With DFT-r2SCAN, we obtain for orthorhombic Cu1 K2 Mn1 S4 (space group Fddd) a density-of-states mass of conduction electrons of 1.2 m₀, a conduction-band effective DOS at 300 K of 3.3e+19 cm⁻³, a ΔE to next CB (same spin) of 0.00 eV, a spin splitting between the conduction band edges of 1.00 eV, a hole mass of 1.4 m₀ and a hole density-of-states effective mass of 3.0 m₀.

Calculations on CdSiN2 (space group Pna21) with DFT-r2SCAN yield a density-of-states mass of conduction electrons of 0.33 m₀, a conduction-band effective DOS at 300 K of 4.7e+18 cm⁻³, an energy of the next conduction band above the lowest one of 2.45 eV, a hole mass of 1.1 m₀, a hole density-of-states effective mass of 2.3 m₀ and a valence band effective density of states N_v at 300 K of 8.8e+19 cm⁻³.

With r²SCAN+rVV10, we obtain for B2 RbBr a density-of-states mass of conduction electrons of 0.32 m₀, a conduction-band effective DOS at 300 K of 4.6e+18 cm⁻³, an energy of the next conduction band above the lowest one of 1.05 eV, a hole mass of 1.3 m₀, a hole density-of-states effective mass of 4.3 m₀ and a valence band effective density of states N_v at 300 K of 2.2e+20 cm⁻³.

Calculations on monoclinic Ag1 Li3 Te6 U2 (space group C2/m) with r²SCAN+rVV10 yield a density-of-states mass of conduction electrons of 4.5 m₀, a conduction-band effective DOS at 300 K of 2.4e+20 cm⁻³, a ΔE to next CB (same spin) of 0.00 eV, a hole mass of 4.4 m₀, a hole density-of-states effective mass of 6.1 m₀ and a valence band effective density of states N_v at 300 K of 3.8e+20 cm⁻³.